Crystal; System; Theory; Mean length of the bonds involved in the stretch [Å]
Q³ α-cristobalite SiO₂(101) surface (4.9 SiOH nm⁻²); "band of the Si-O stretch of O bonded to Hf and Si (mixed with the Hf-O stretch of O bonded to Hf and Si; one mode per cell) at the reacting site before the step O-HfBr3* + H2O → O-HfBr2(OH)* + HBr (earlier: HfBr4 binds at O-H and loses Br as HBr), 1.6 nm² supercell"; GGA-PBEsol; 1.630